A substitutional mercury impurity at the gallium site (Hg_{Ga}) in Y5Ir2Ga (space group No. 69) (1/4 substitution) was studied in DFT-PBEsol, where its density of states within about 0.4 eV of the Fermi level equals 0.915 states/eV per atom.
A substitutional vanadium impurity at the copper site (site 2 of 2) in Cu3AsSe4 (space group No. 121) (doped with 16.7% vanadium) was studied in DFT (LDA), where its density of states within about 0.4 eV of the Fermi level equals 0.363 states/eV per atom.
Within DFT-PBEsol, Ni2PdSn4 (space group P1) is found to have a density of states within about 0.4 eV of the Fermi level of 0.424 states/eV per atom and an energy of mixing from Ni3Sn4 and Pd3Sn4 in the C2/m structure of 12.80 meV/atom.
A substitutional bismuth impurity at the hafnium site (Bi_{Hf}) (site 1 of 2) in Hf4TaSe10 (space group No. 164) (doped with 6.25% bismuth) was studied in r2SCAN+D3(BJ), where its density of states within about 0.4 eV of the Fermi level equals 0.210 states/eV per atom.
Within hybrid DFT (HSE06), a substitutional scandium impurity at the lanthanum site (Sc_{La}) in SrLaY2Co (space group No. 10) (1/6 substitution) is found to have a density of states within about 0.4 eV of the Fermi level of 0.898 states/eV per atom.
Within r2SCAN+rVV10, MnFe2Pt2Ni5 (space group No. 12) is found to have a density of states within about 0.4 eV of the Fermi level of 0.557 states/eV per atom, a spin polarisation near the Fermi level of -46.91 % and a largest spin moment on one atom of 3.712 μB.
Within DFT (r2SCAN), neutral titanium on the antimony site (Ti_{Sb}) (site 2 of 2) in Ti11Sb5 (space group No. 5) (32-atom host supercell) is found to have a density of states within about 0.4 eV of the Fermi level of 0.958 states/eV per atom.
Within hybrid DFT (HSE06), a substitutional hafnium impurity at the aluminum site (Hf_{Al}) (site 2 of 3) in FeAl6 (space group No. 63) (1/24 substitution) is found to have a density of states within about 0.4 eV of the Fermi level of 0.270 states/eV per atom.
Within N12, a substitutional silicon impurity at the germanium site (Si_{Ge}) in LaIr2GeP (space group No. 67) (1/6 substitution) is found to have a density of states within about 0.4 eV of the Fermi level of 0.586 states/eV per atom.
V substituting for Au in A15 Ta3Au (space group Pm-3n) (12.5% V) was studied in hybrid DFT (HSE06), where its density of states within about 0.4 eV of the Fermi level equals 0.773 states/eV per atom.
Within MS2, neutral hydrogen in an interstitial position (H_{i}) in Mg7In2 (space group No. 162) (27-atom host supercell) is found to have a density of states within about 0.4 eV of the Fermi level of 0.387 states/eV per atom.
Within DFT (LDA), Hf2Cu3Ga (space group No. 69) is found to have a density of states within about 0.4 eV of the Fermi level of 0.689 states/eV per atom.
Within EV93, NbCr2Pd9 (space group No. 123) is found to have a density of states within about 0.4 eV of the Fermi level of 0.852 states/eV per atom, a spin polarisation near the Fermi level of 51.00 % and a largest spin moment on one atom of 3.206 μB.
Within DFT-PBEsol, Cd substituting for Au (site 3 of 4) in Au4In3Sb3 (space group P3m1) (25% Cd) is found to have a density of states within about 0.4 eV of the Fermi level of 0.415 states/eV per atom.
Within DFT (LDA), Hf substituting for Sr in SrAuIn2Ge (space group I4mm) (1 in 5) is found to have a density of states within about 0.4 eV of the Fermi level of 0.375 states/eV per atom.
A substitutional silicon impurity at the aluminum site (Si_{Al}) (6-fold site) in Cu2Al3 (space group No. 164) (1/18 substitution) was studied in HSE12s, where its density of states within about 0.4 eV of the Fermi level equals 0.235 states/eV per atom.